First-principles data

Task: estimate the DFT-PBEsol result for a Se atom occupying a N lattice site (Se_{N}) (site 2 of 3) in alpha-P₃N₅ (space group No. 15) (1/20 substitution).
Answer: energy of substitution 4.62 eV

Task: estimate the DFT-PBEsol result for a neutral Ta vacancy (V_{Ta}) (next to 8 Mo) in Ta-Mo-Ir compound Ta₄Mo₃Ir (space group No. 47) (simulation box of 32 atoms).
Answer: density of electronic states g(E) within roughly 0.4 eV on either side of the Fermi level 0.669 states/eV per atom

Q: What does PBEsol+D3(BJ) give for Mg6Bi2N (space group Fm-3m) (remark: doubtful)?
A: The density of electronic states g(E) within roughly 0.4 eV on either side of the Fermi level is 0.348 states/eV per atom.

Q: What does hybrid DFT (HSE06) give for the scandium silver selenide ScAgSe₂ (space group No. 113)?
A: The calculated largest Eg near the Fermi energy is 1.400 eV and the calculated HOMO-LUMO gap is 1.400 eV.

Q: What does r2SCAN+D4 give for a sheet of CuTeSeCl (space group P21/c) (3 layers)?
A: The electron affinity χ is 4.42 eV.

Task: estimate the DFT (r2SCAN) result for the (10-10) surface of LaPdCd (space group P-62m) (6.6 Å film).
Answer: surface formation energy 1.13 J/m²

Q: What does optB88-vdW give for the (110) face of Hf-Mo-Pd compound Hf₄MoPd (space group No. 123) (film thickness 7.0 Å)?
A: The density of electronic states g(E) within roughly 0.2 eV on either side of the Fermi level is 1.059 states/eV per atom.

Task: estimate the PET-OMat-S (machine-learned potential) result for a Pt atom occupying a Pd lattice site (Pt_{Pd}) in Pd-Ni-Zn compound Pd₂NiZn (space group No. 225) (1/16 substitution).
Answer: energy of substitution -0.06 eV